Computed values

In2Mg4N (space group I4_1/amd, #141), (110) facet, 7.7 Å thick film / HISS / calculated band gap 0.00 eV
YAu, (100) film, about 11 Å thick, with Ag for the outermost Au / r²SCAN / density of states within about 0.2 eV of the Fermi level 0.664 states/eV per atom
As2NbSi2Ti (space group P4mm, #99) / PBEsol+SOC / density of states within about 0.4 eV of the Fermi level 0.313 states/eV per atom
LaZr8 (space group I4/mmm, #139), neutral Zr-site vacancy (VZr) (next to 2 La and 10 Zr), zirconium-rich, 27 atoms/cell / PBEsol / formation energy 1.38 eV